Calculated properties

| formula | case | functional | remark | isotropic ¹⁷⁷Hf hyperfine coupling a [MHz] | axial ¹⁷⁷Hf hyperfine coupling b (A∥ = a + 2b) [MHz] |
|---|---|---|---|---|---|
| ferroelectric orthorhombic hafnium(IV) oxide | Al_Hf–V_O center, charge +2, spin 1/2, on the O site with 4 Hf at a mean 2.18 Å, about C1 symmetry, nucleus: Hf with 7 O at 2.05 to 2.28 Å, 3.7 Å from the atom with the most spin | DD-PBE0 on HSE06 geometries | the electron may be partly the host's own; the isotropic part lacks core polarization | -6.54 | 0.25 |